When PbSe (Fm-3m) is measured, the cohesive energy is 523 kJ/mol, or 2.71 eV per atom (heats of formation). When PbSe (clausthalite, Fm-3m) is measured, the density is 8.1 g/cm³ (288 K). We ran r2SCAN+rVV10 on PbSe (I4_1/amd) and found that its density is 8.35 g/cm³, its energy above competing phases is 36 meV/atom and its cohesive energy is 3.54 eV/atom.
We ran r2SCAN on Si5As6H2 (I-43m) and found that its density is 3.39 g/cm³ and its cohesive energy is 3.54 eV/atom.